Calculated properties

PET-MAD-S 1.6 (machine-learned potential) gives LiCu3TiTe4 (P-43m) a shear modulus (Hill average) of 12.63 GPa, a Young's modulus (Hill average) of 34.19 GPa, an elastic constant C11 of 59.54 GPa, an elastic constant C12 of 28.57 GPa, an elastic constant C44 of 11.02 GPa and a Poisson's ratio (Hill average) of 0.353.

SevenNet-l3i5 (machine-learned potential) gives TaZrK2O6 (Fm-3m) a shear modulus (Hill average) of 72.89 GPa, a Young's modulus (Hill average) of 189.5 GPa, an elastic constant C11 of 312.7 GPa, an elastic constant C12 of 80.16 GPa, an elastic constant C44 of 52.82 GPa and a Poisson's ratio (Hill average) of 0.300.

PET-OMat-S (machine-learned potential) gives Ga5CuZr3 (P-62m) a shear modulus (Hill average) of 53.71 GPa, a Young's modulus (Hill average) of 137.6 GPa, an elastic constant C11 of 161.8 GPa, an elastic constant C12 of 78.68 GPa, an elastic constant C13 of 73.11 GPa and an elastic constant C33 of 168.3 GPa.

MACE-MPA-0 (machine-learned potential) predicts that ZnCa4Se5 (R-3m) has a shear modulus (Hill average) of 14.12 GPa, a Young's modulus (Hill average) of 38.73 GPa, an elastic constant C11 of 70.59 GPa, an elastic constant C12 of 46.46 GPa, an elastic constant C13 of 31.90 GPa and an elastic constant C33 of 90.05 GPa.

DFT (PBEsol) predicts that CsRb3O4 (C2) has a shear modulus (Hill average) of 11.40 GPa, a Young's modulus (Hill average) of 30.44 GPa, a highest zone-centre vibration of the computed cell of 837.8 cm⁻¹, an energy of mixing from CsO and RbO in the Cmce structure of 3.192 meV/atom, a Poisson's ratio (Hill average) of 0.336 and a longitudinal speed of sound in a polycrystal of 3.316 km/s.

DFT (PBEsol) gives LiAg2Sc3O6 (C2/m) a shear modulus (Hill average) of 35.30 GPa, a Young's modulus (Hill average) of 96.87 GPa, a Poisson's ratio (Hill average) of 0.372, a longitudinal speed of sound in a polycrystal of 6.053 km/s and a transverse speed of sound in a polycrystal of 2.732 km/s.

PET-OMat-S (machine-learned potential) gives AlLiNa2I4 (I4/mmm) a shear modulus (Hill average) of 8.49 GPa, a Young's modulus (Hill average) of 21.48 GPa, an elastic constant C11 of 31.07 GPa, an elastic constant C12 of 5.45 GPa, an elastic constant C13 of 7.68 GPa and an elastic constant C33 of 33.82 GPa.

GAM predicts that InLiTe2 (P-3m1) has a shear modulus (Hill average) of 5.35 GPa, a Young's modulus (Hill average) of 14.95 GPa, an elastic constant C11 of 44.35 GPa, an elastic constant C12 of 25.27 GPa and an elastic constant C13 of 10.79 GPa.